{"compound": "Sr2CaNAs", "space_group": "Imma, #74", "system": "S at the As position, 1 out of 6", "method": "PBEsol", "calculated widest band gap in the vicinity of the Fermi level [eV]": 0.373, "calculated electronic gap between occupied and empty levels [eV]": 0.000}
{"compound": "In2Al5As7", "space_group": "Cm, #8", "method": "TASK", "calculated widest band gap in the vicinity of the Fermi level [eV]": 2.286, "calculated electronic gap between occupied and empty levels [eV]": 2.286}